| compound | space group | theory | calculated energy band gap [eV] |
|---|---|---|---|
| rhombohedral ThMgAsN | No. 166 | HSE06 | 0.5 |